Simulation summary

Task: estimate the revPBE result for rhombohedral Cd1 Cu1 Hf1 O6 Sn1 [R3, no. 146].
Answer: density of states N(E) averaged over approximately E_F ± 0.4 eV 0.263 states/eV per atom, spin polarization near E_F -86.03 % and maximum site-projected spin moment 0.643 Bohr magnetons

Task: estimate the GGA-PBEsol result for the (001) surface of orthorhombic PtSi [Pnma] (9.0 Å film).
Answer: work function φ 4.86 eV
In experiments on PtSi (Pnma), the work function is 4.97 eV.

Q: What does GGA-PBE give for the (001) facet of rutile VO2 (film thickness 5.6 Å)?
A: The magnetic moment is 0.33 μB per atom.

Task: estimate the GGA-PBEsol result for the (110) surface of RuRhAl2 [P4/mmm] (8.4 Å film).
Answer: density of states N(E) averaged over approximately E_F ± 0.2 eV 0.641 states/eV per atom